## monoclinic Au8 Sn3 [C2/m]
PBEsol results
formation energy: -0.1 eV per atom

## orthorhombic Co5 Cr2 Mn1 [Cmmm]
r²SCAN results
formation energy: 0.3 eV per atom

## cubic Ag1 Br6 Cs2 Sc1 [Fm-3m]
HSE06 results
formation energy: -1.7 eV per atom

## cubic Al1 Cu2 Fe1 [Fm-3m]
PET-OMat-S (machine-learned potential) results
remark: not the ground state
formation energy: 0.0 eV per atom